HSE12 predicts that Si$_5$Ge$_6$C [Pm] has a mean atomic volume of 19.5 Å^3/atom.
SG4 gives Sn$_4$CdS$_4$Te [I4/m] a mean atomic volume of 24.3 Å^3/atom.